At the r²SCAN, from the elastic constants level, Li2B2Se5 [Cmme] shows a longitudinal sound speed of a polycrystal of 2.70 km/s, a shear sound speed of a polycrystal of 1.23 km/s and a Debye temperature from the elastic constants of 139 K. In the lab, ZrO2 (phase not stated) shows a longitudinal speed of sound of 7020 m/s (ceramic, sample density 5.70 g/cm3) and a transverse speed of sound of 3660 m/s (ceramic, sample density 5.70 g/cm3). At the r²SCAN, from the elastic constants level, zirconium dioxide [Pca2_1] shows a longitudinal sound speed of a polycrystal of 7.62 km/s, a shear sound speed of a polycrystal of 4.22 km/s and a Debye temperature from the elastic constants of 620 K.